DFT results

DFT (r2SCAN) predicts that Fe3Pt4Zn (Pmmm, no. 47) has a Fe-projected spin moment magnitude from a calculation with spin-orbit coupling of 3.35 μB.

DFT (r2SCAN) gives IrO6SbSr (P-31c, no. 163) an Ir-projected spin moment magnitude from a calculation with spin-orbit coupling of 0.79 μB.

r²SCAN+U+rVV10 gives Cl6TiTl3 (P21/c, no. 14) a Ti-projected spin moment magnitude from a calculation with spin-orbit coupling of 0.83 μB and a total spin magnetization with SOC of 1.00 μB per formula unit.

DFT (r2SCAN) gives AgAu9Mn2 (P4/mmm, no. 123) a Mn-projected spin moment magnitude from a calculation with spin-orbit coupling of 4.38 μB.

r²SCAN+U gives CoF6Fr2Tl (Immm, no. 71) a Co-projected spin moment magnitude from a calculation with spin-orbit coupling of 3.13 μB.

DFT (r2SCAN) gives La2MnPt4Sn3 (P-4m2, no. 115) a Mn-projected spin moment magnitude from a calculation with spin-orbit coupling of 4.10 μB.

DFT (r2SCAN) gives Ca2CuF2O10Te4 (P-1, no. 2) a Cu-projected spin moment magnitude from a calculation with spin-orbit coupling of 0.66 μB.

r²SCAN+rVV10 gives Na2InUTe4 (P2/m) a U-projected spin moment magnitude from a calculation with spin-orbit coupling of 2.37 μB.

DFT (r2SCAN) gives Li2MnO6Pt (C2, no. 5) a Mn-projected spin moment magnitude from a calculation with spin-orbit coupling of 2.33 μB, a Pt-projected spin moment magnitude from a calculation with spin-orbit coupling of 0.43 μB, an O-projected spin moment magnitude from a calculation with spin-orbit coupling of 0.15 μB and a total spin magnetization with SOC of 1.14 μB per formula unit.

DFT (r2SCAN) gives IrRhVZn (Pmm2, no. 25) a V-projected spin moment magnitude from a calculation with spin-orbit coupling of 0.88 μB and a total spin magnetization with SOC of 0.95 μB per formula unit.

DFT (r2SCAN) predicts that MnFePtAl (F-43m) has a Fe-projected spin moment magnitude from a calculation with spin-orbit coupling of 2.34 μB, a Pt-projected spin moment magnitude from a calculation with spin-orbit coupling of 0.15 μB and a total spin magnetization with SOC of 4.00 μB per formula unit.

r²SCAN+rVV10 gives HgI6MgU (P312, no. 149) a U-projected spin moment magnitude from a calculation with spin-orbit coupling of 1.94 μB and a total spin magnetization with SOC of 1.91 μB per formula unit.

DFT (r2SCAN) gives Pt2Si2U (C2/m, no. 12) a U-projected spin moment magnitude from a calculation with spin-orbit coupling of 2.17 μB.

r²SCAN+U gives PbFe3(PO4)(SO4)(OH)6 (R3m) a Fe-projected spin moment magnitude from a calculation with spin-orbit coupling of 4.00 μB.

r²SCAN+U+rVV10 gives Ni2RhI6 (C2/m) a Ni-projected spin moment magnitude from a calculation with spin-orbit coupling of 1.51 μB and a Rh-projected spin moment magnitude from a calculation with spin-orbit coupling of 0.65 μB.

DFT (r2SCAN) predicts that LaNi3Pt2 (P6/mmm) has a Ni-projected spin moment magnitude from a calculation with spin-orbit coupling of 0.67 μB, a Pt-projected spin moment magnitude from a calculation with spin-orbit coupling of 0.15 μB and a total spin magnetization with SOC of 1.96 μB per formula unit.